DFT results

Compound	Symmetry	Functional	RI (long-wavelength limit)	ion-clamped dielectric constant	Refractive index n (λ = 589 nm)	Optical birefringence (λ → ∞)	Δn(589 nm)	Direct-transition absorption onset at α = 1 × 10⁴ cm⁻¹ [eV]
RbOsV₂O₈	P1̄	r2SCAN shifted to the HSE06 gap	2.18	4.75	2.51	0.215	0.738	2.04